First-principles data

Task: estimate the DFT-PBEsol result for lead replacing molybdenum in MoNi5 [F-43m] (site fraction 1/4).
Answer: density of states within about 0.4 eV of the Fermi energy 1.139 states/eV per atom

Task: estimate the DFT-HSE06 result for a neutral iron vacancy defect (site 1 of 2) in Fe6AlGe [P-6m2] (periodic cell with 24 atoms).
Answer: density of states within about 0.4 eV of the Fermi energy 0.376 states/eV per atom, spin polarization ratio near the Fermi energy -35.63 %, total spin magnetic moment of the cell 46.91 μB and highest spin moment of any atom 3.003 μB